DFT results

Q: What does PBE0@PBE give for Hf2SiN4 in I-42d (+2.4% biaxial strain in the (001) plane)?
A: The calculated band gap is 3.48 eV.

Q: What does PET-OMAD-S (machine-learned potential) give for orthorhombic BaPbO$_{3}$ (remark: without LO-TO splitting)?
A: The highest optical phonon frequency at Γ is 576 cm-1.

Task: estimate the GW (G₀W₀@PBE) result for HfGe2TiO8 in C2/m (+1% biaxial strain in the (010) plane).
Answer: calculated minimum vertical band gap 3.107 eV

Q: What does SCAN give for Mo$_{12}$Pt$_{2}$AgAl in P2/m ((010) biaxial strain, ε = -2%)?
A: The volume per atom is 14.9 Å³/atom.